First-principles data

Formula  Case  Theory  Remark  E_max of the proposed path vs. gas-phase reactant [eV]
reaction Cu(hfac)(vtms)* → Cu(vtms)* + hfac* on Al-terminated θ-CuAl2(001) precovered with 5.5 C2H5 per nm²  1.83 nm² cell, hfac: hexafluoroacetylacetonate, vtms: vinyltrimethylsilane, SiC5H12  rev-vdW-DF2  this method missed its lab check on clean surfaces' barriers; the surface itself rearranges; the layer rearranges into a higher form than its reference, and a lower one may exist; any barrier to entering the layer is left out; no saddle was found on the path  0.32
the reaction SiHI3* → SiHI2* + I* on Co/Si-terminated CoSi2(110)  -  RPBE//rev-vdW-DF2  an earlier saddle may be higher; it probably has a faster way to split; no saddle, and the path may rise further  0.48
SiCl₃N(C(CH₃)(NCH₃))(CH₃)(ads) → SiCl₂N(C(CH₃)(NCH₃))(CH₃)(ads) + Cl(ads) on ScSi(010) with Sc/Si termination (axes c < a < b)  -  r2SCAN+rVV10//rev-vdW-DF2  the same calculation in rev-vdW-DF2 missed its lab check; no saddle, as the path falls straight to the products; a reactant or product has no intact minimum  -1.81
reaction AlCl3* → AlCl2* + Cl* on Al-terminated γ-TiAl(110) precovered with 19.0 Ti per nm²  lateral cell area: 1.37 nm²  optB88-vdW//rev-vdW-DF2  the same calculation in rev-vdW-DF2 missed its lab check on clean surfaces' barriers; no saddle, as the path falls straight to the products; a reactant or product has no intact minimum; further bonds break past the saddle  -4.83
reaction Rh(MeCp)(chd)* → Rh(chd)* + (MeCp)* on Rh(211) precovered with 1.7 (MeCp) per nm²  1.78 nm² cell, chd: 1,3-cyclohexadiene  rev-vdW-DF2  this method missed its lab check on clean surfaces' barriers; the layer has a lower arrangement that the search missed; the barrier may be far too high, as the top wasn't joined to the reactant; no saddle, as the path falls straight to the products  -2.23
loss of one F atom from adsorbed PF₃ to the surface, forming PF₂* and F*, on Al-terminated Ni₂Al₃(101̄1)  -  r2SCAN+rVV10//rev-vdW-DF2  the same calculation in rev-vdW-DF2 missed its lab check; no saddle, as the path falls straight to the products; further bonds break past the saddle; the top lies below the separated reactants or products  -1.95
SiI₃CH₃* → SiI₂CH₃* + I* on Si-terminated HfSi(210) (b < c < a)  -  optB88-vdW//rev-vdW-DF2  the same calculation in rev-vdW-DF2 missed its lab check; it probably has a faster way to split; no saddle was found on the path; the top lies below the separated reactants or products  -2.55
HCOOH* → COOH* + H* on Ru(0001) at a TMM precoverage of 2.9 nm⁻²  1.02 nm² cell, tmm: trimethylenemethane  rev-vdW-DF2  this method missed its lab check on clean surfaces' barriers; the barrier may be far too high, as the top wasn't joined to the reactant; any barrier to entering the layer is left out; no saddle, as the path falls straight to the products  -0.01